First-principles data

DFT-HSE06 run on Nb3MoRu in C2/c, substitutional tungsten on the molybdenum site, 1-in-6 replacement finished: substitution energy = 0.38 eV
DFT (LDA) run on Ba4In4AsP3 in Pm (remark: doubtful: it includes the strain energy of another functional's geometry) finished: energy of mixing from BaInP and BaInAs in the Pnma structure = 1.126 meV/atom
AM05 run on PbBrI in P-62m finished: hole mass (harmonic mean over directions) = 0.707 m_e, shear modulus (Hill average) = 7.01 GPa, Young's modulus (Hill average) = 19.76 GPa, elastic constant C11 = 42.68 GPa, elastic constant C12 = 39.33 GPa, elastic constant C13 = 29.68 GPa
r2SCAN+D3(BJ)-ATM run on B2 BeTi, neutral titanium antisite on the beryllium site, calculated in a cell of 64 atoms (remark: doubtful: the moment doesn't fit the electron count, so bands are partly filled on this k-mesh) finished: net spin moment of the cell = 3.329 μB, largest spin moment on one atom = 1.361 μB
DFT-r2SCAN run on Ca2VO4, thin film exposing the (010) face, thickness ≈ 14 Å, indices referred to the ordered cell finished: net moment = 0.14 μB/atom
DFT-PBEsol run on AuAg4Al in Cmmm finished: density of states within about 0.4 eV of the Fermi level = 0.293 states/eV per atom
TPSSh run on Ba4Sr4Si3Ge in P-43m finished: theoretical band gap = 0.48 eV
DFT-HSE06 run on MnRh2Al in Fm-3m, (110) surface, 8.4 Å film (remark: doubtful: it includes the strain energy of another functional's geometry) finished: surface energy = 2.03 J/m2
DFT (LDA) run on Cu2Al(0 0 1) in Cmcm, film 4.2 angstroms in thickness finished: work function = 4.99 eV
DFT-r2SCAN run on Zr2ZnSi in C2, substitutional hafnium on the zirconium site (next to 3 Si and 4 Zn), 1-in-14 replacement finished: substitution energy = 0.19 eV
DFT-HSE06 run on WCuAl in P3112, (0001) surface, 10.6 Å film finished: work function = 4.51 eV
rev-vdW-DF2 run on La2Zn4SnGe3 in P-4m2, neutral germanium vacancy defect (5-fold site), relative to the pure elements, supercell of 30 atoms (remark: doubtful: it includes the strain energy of another functional's geometry) finished: defect formation energy = -0.07 eV
MACE-MPA-0 (machine-learned potential) run on In3Au2Sb2P3 in Cm (remark: doubtful: the cell and its end members may not have kept one structure) finished: energy of mixing from In3Au2Sb5 and In3Au2P5 in the C2/m structure = 7.774 meV/atom
DFT-PBEsol run on K3Na3Pt3SbTe5 in Cm, middle impurity pair (remark: doubtful: the moment doesn't fit the electron count, so bands are partly filled on this k-mesh) finished: net spin moment of the cell = 1.766 μB, largest spin moment on one atom = 0.190 μB
WC run on Sc5Te8 in C2/m, neutral tellurium vacancy defect (site 2 of 3), calculated in a cell of 26 atoms finished: density of states within about 0.4 eV of the Fermi level = 0.092 states/eV per atom
DFT-HSE06 run on Mg2RhCoSb2 in Ibam finished: theoretical band gap = 0.00 eV
B1WC run on trigonal silver fulminate (AgNCO) in R-3 finished: theoretical widest gap near the Fermi level = 4.228 eV, theoretical gap between filled and empty levels = 4.228 eV
r2SCAN+D4 run on Na2TlPO4 in I-42m, substitutional fluorine on the oxygen site, 1-in-16 replacement (remark: doubtful: it includes the strain energy of another functional's geometry) finished: substitution energy = 1.84 eV
DFT-HSE06 run on FrTe in Pbam finished: theoretical widest gap near the Fermi level = 1.812 eV, theoretical gap between filled and empty levels = 1.812 eV
DFT-r2SCAN run on InGa5Sb3As3 in Pmm2 finished: lattice constant a = 4.219 Å, lattice constant b = 12.78 Å, lattice constant c = 5.933 Å, density = 5.469 g/cm³, mean distance to the nearest neighbour = 2.540 Å, mean distance from As to its 4 nearest neighbours = 2.507 Å
DFT-r2SCAN run on Ti3TaGa2C2 in P3m1 finished: lattice constant a = 3.072 Å, lattice constant c = 13.42 Å
SevenNet-l3i5 (machine-learned potential) run on Sc4Ru3In in P4/mmm, neutral indium vacancy defect, relative to the pure elements, supercell of 32 atoms finished: defect formation energy = 0.87 eV
DFT-HSE06 run on UNi4Al in F-43m, substitutional thallium on the aluminum site, 1-in-4 replacement finished: substitution energy = 1.39 eV
r2SCAN+D3(BJ) run on AuGaTe2 in Ibam, sheet, 2 layers finished: cleavage energy = 0.40 J/m2
DFT-PBEsol run on Zr2AuAg in P4/mmm, (110) surface, 4.3 Å film finished: density of states within about 0.2 eV of the Fermi level = 1.608 states/eV per atom
vdW-DF2 run on La2Pd2PAsO2 in P4mm, substitutional tin on the arsenic site, 1-in-4 replacement (remark: doubtful: it includes the strain energy of another functional's geometry) finished: substitution energy = 0.13 eV
DFT-HSE06 run on Hf2NbCN2(1 1 0) in I4mm, film 6.7 angstroms in thickness (remark: doubtful: it includes the strain energy of another functional's geometry) finished: surface energy = 1.55 J/m2
DFT-PBEsol run on InGa4P2As3 in I-4m2 finished: volume = 22.6 Å³/atom
HISS run on CaScTiPt2(1 0 0) in I-4m2, film 6.6 angstroms in thickness (remark: doubtful: it includes the strain energy of another functional's geometry) finished: surface energy = 1.39 J/m2
PET-OMAD-S (machine-learned potential) run on CuAu-ordered CuInS2 in P-4m2 finished: bulk modulus = 73 GPa; vs measured: CuInS2 (chalcopyrite, I-42d): bulk modulus 71.1 GPa
DFT-r2SCAN run on NbIr8 in I4/mmm finished: lattice constant a = 8.214 Å, lattice constant c = 3.873 Å
EV93 run on Ag5Sn in Cmmm, (100) surface, 4.2 Å film finished: work function = 3.48 eV